Simulation summary

Hf$_{3}$B$_{3}$C (Cmcm) / r2SCAN / plasma energy: 3.41 eV / Fermi-surface rms average of v$_{F}$: 4.51 ×10⁵ m/s / product of resistivity and mean free path: 20.7 ×10⁻¹⁶ Ω m² / minimum plasma energy ħω_p: 2.37 eV / highest plasma frequency ω$_{p}$ in any direction: 4.14 eV / figure of merit ρλ along the optimal transport axis: 15.4 ×10⁻¹⁶ Ω m²
Li2MgPdF6 (P1) / r2SCAN / average QTAIM charge of Li: 0.92 e / average QTAIM charge of Mg: 1.79 e / average QTAIM charge of Pd: 1.15 e / average QTAIM charge of F: -0.80 e